Computed values

GFN1-xTB (tight binding) gives bismuth replacing germanium (Bi_Ge) (next to 2 C) in Ge3Si2C (space group Imm2) (6.67% Bi doping) a density of states within about 0.4 eV of the Fermi level of 0.149 states/eV per atom.
DFT-PBE gives Hf2ZrTi5N4 (space group Amm2) a density of states within about 0.4 eV of the Fermi level of 0.504 states/eV per atom.
r²SCAN+rVV10 gives TaMoS2Te2 (space group P-6m2) a density of states within about 0.4 eV of the Fermi level of 0.502 states/eV per atom.
rev-vdW-DF2 predicts that SnPtSe4 (space group P-3m1) has a density of states within about 0.4 eV of the Fermi level of 0.144 states/eV per atom.
DFT-PBEsol gives a neutral missing osmium atom (v_Os) in CsOs2O6 (space group I41/amd) (36-atom supercell) (remark: doubtful: the average over energy may be far from the value at the Fermi level itself, and can even change the other way) a density of states within about 0.4 eV of the Fermi level of 0.492 states/eV per atom.
DFT-r2SCAN predicts that Ti2HfCN2 (space group P-3m1) has a density of states within about 0.4 eV of the Fermi level of 0.316 states/eV per atom.
r²SCAN+SOC predicts that a neutral missing selenium atom (v_Se) in ThSbSe (space group P4/nmm) (24-atom supercell) has a density of states within about 0.4 eV of the Fermi level of 0.519 states/eV per atom.
DFT (LDA) predicts that the (11-20) surface of hexagonal FeTe (space group P63/mmc) (8.0 Å film) has a density of states within about 0.4 eV of the Fermi level of 1.183 states/eV per atom, a spin polarisation near the Fermi level of -36.95 % and a largest spin moment on one atom of 1.421 μB.
DFT-PBEsol gives As substituting for Si (site 3 of 4) in Sn2GeSi2 (space group Imm2) (25% As) a density of states within about 0.4 eV of the Fermi level of 0.188 states/eV per atom.
MS2 predicts that aluminum replacing nickel (Al_Ni) in rammelsbergite (nickel diarsenide) (25% Al doping) has a density of states within about 0.4 eV of the Fermi level of 0.285 states/eV per atom.
DFT-r2SCAN gives LuNi2B2C (lutetium nickel borocarbide) (space group I4/mmm) (remark: doubtful) a density of states within about 0.4 eV of the Fermi level of 0.394 states/eV per atom.
r²SCAN+rVV10 predicts that Pb substituting for Bi in Cu12AlZnBi2 (space group P-6m2) (16.7% Pb) has a density of states within about 0.4 eV of the Fermi level of 0.281 states/eV per atom.